Simulation summary

1. YCd₃Si₂ (space group P6/mmm): PBEsol DOS within ~0.2 eV of E_F 0.446 states/eV per atom
2. In₅Al₂P₂As₅ (space group R3m), +1% uniaxial strain along [0001]: MACE-MPA-0 (machine-learned potential) E_strained − E_unstrained 0.776 meV atom⁻¹, σ (uniaxial, tension positive) 0.924 GPa
3. Co₃Si₂ (space group P6̄m2), on the lattice of Ru3Si2: PBEsol DOS within ~0.2 eV of E_F 1.264 states/eV per atom, spin polarization near E_F -52.23 %, maximum atom-resolved spin moment 1.105 μB
4. Si5GeN8 (space group Cc): PET-MAD-S 1.6 (machine-learned potential) mean atomic volume 11 Å3/atom
5. TiCo2Al (space group P4/mmm): LDA lowest Γ-point phonon frequency excluding acoustic modes (imaginary reported as negative) 199.2 cm^-1
6. GeSnSe₄, two-dimensional structure, +0.8% biaxial strain in its plane: PBE electron affinity χ 5.6 eV
7. TaNiSi (space group F-43m): PBE (remark: doubtful: it includes the strain energy of another functional's geometry) E_form -0.3 eV atom⁻¹
8. hcp Pd (space group P63/mmc), started as hcp: PET-OMAD-S (machine-learned potential) Voigt–Reuss–Hill shear modulus 34.23 GPa, modulus of elasticity (Hill average) 97.03 GPa, total energy with respect to the face-centered cubic phase 27.82 meV atom⁻¹; vs measured: Pd (Fm-3m): shear modulus = 43 GPa (polycrystal, coarse-grained, fully dense), Young's modulus = 123 GPa (polycrystal, conventional grain size)
9. BaPbTi₂O₆ (space group Amm2), -0.75% biaxial strain in the (001) plane: PET-OMAD-S+D3(BJ) (machine-learned potential) E_strained − E_unstrained 1.508 meV atom⁻¹, mean biaxial stress (tension positive) -2.677 GPa
10. GeSi₃O₈ (space group P2/m), +3% biaxial strain in the (001) plane: PBEsol longest Ge bond length in the first coordination shell 1.936 angstrom, relative change in the (001) interplanar spacing -2.673 %
11. CdZnTe2 (space group R3m), -1.5% biaxial strain in the (0001) plane: MACE-MPA-0 (machine-learned potential) mean atomic volume 33 Å3/atom
12. Heusler LuAu₂In: PBEsol DOS within ~0.2 eV of E_F 0.419 states/eV per atom, mean Fermi speed 9.049 10⁵ m/s
13. HfPtSi (space group Pnma), +1.5% biaxial strain in the (001) plane: PET-OMat-S+D3(BJ) (machine-learned potential) lowest Γ-point phonon frequency excluding acoustic modes (imaginary reported as negative) 79.02 cm^-1
14. T′-Sm2CuO4 (space group I4/mmm): PBEsol total magnetic moment per atom 1.4 Bohr magnetons per atom
15. Pb2ZrSnO6 (space group Pmm2), +0.75% uniaxial strain along [100]: SevenNet-0 (machine-learned potential) mean atomic volume 15 Å3/atom
16. B₂Te₅ (space group I4/m): PBEsol directionally averaged hole effective mass (harmonic mean) 0.294 m₀, Voigt–Reuss–Hill shear modulus 25.15 GPa, modulus of elasticity (Hill average) 57.92 GPa, elastic modulus C11 60.67 GPa, elastic modulus C12 -4.74 GPa
17. H₂MnO₂, two-dimensional structure: MACE-MPA-0 (machine-learned potential) lowest Γ-point phonon frequency excluding acoustic modes (imaginary reported as negative) 231.1 cm^-1
18. PdNiSi₂ (space group P2₁/m), +1.5% biaxial strain in the (001) plane: r²SCAN DOS within ~0.4 eV of E_F 0.271 states/eV per atom
19. Hf₂Ti₂N₃ (space group R3m): MACE-MPA-0 (machine-learned potential) E_form -1.5 eV atom⁻¹
20. MgGe₂HfO₅ (space group P3m1): rev-vdW-DF2 computed smallest direct gap 1.000 eV
21. CeCdCuO4 (space group I4mm): SevenNet-0 (machine-learned potential) E_form -1.8 eV atom⁻¹
22. Mn₄CoB₂Si (space group I4/mcm): PBE total magnetic moment per atom 1.2 Bohr magnetons per atom
23. MgCdZnO₃ (space group P3m1), -1% biaxial strain in the (11-20) plane: LDA computed smallest direct gap 1.052 eV
24. Cu₂WS₄, two-dimensional structure, +4% uniaxial strain in its plane, at right angles to a shortest lattice vector, other dimensions held: PBEsol ionization energy 5.7 eV
25. KFeHf₂O₆ (space group Pmmm): PBEsol E_form -2.6 eV atom⁻¹
26. PtCu₂Al (space group C2/m), -1% uniaxial strain along [100]: PBE longest Al bond length in the first coordination shell 2.799 angstrom, average lateral strain 0.390 %
27. Mo2CoS4 (space group C2/m), -2.25% biaxial strain in the (010) plane, other dimensions held: PBE mean NN distance 2.300 angstrom, d_min(Mo–first shell) 2.363 angstrom, longest Mo bond length in the first coordination shell 2.920 angstrom
28. Li2MgMnPd4 (space group R-3m), -3.6% biaxial strain in the (0001) plane: PBE computed band gap 0.0 eV
29. LiVSe₂ (space group R3̄m), at 2 GPa: PBEsol total magnetic moment per atom 0.5 Bohr magnetons per atom
30. Li₂TaNbO₆ (space group R3), +1.2% uniaxial strain along [0001]: HSE06@PBE computed band gap 5.4 eV
31. TiNbO₄ (space group I4̄m2), +1.6% uniaxial strain along [110]: TPSS total magnetic moment per atom 0.1 Bohr magnetons per atom
32. Sn7CuO8 (space group Cm): HSE06 maximum atom-resolved spin moment 0.524 μB